We ran GGA-PBEsol on NiAuBi2 (P-3m1) (remark: doubtful: differences from other cells or methods may come from unequal k-meshes, smearings or other settings; without LO-TO splitting) and found that its highest optical phonon frequency at Γ is 184 cm-1.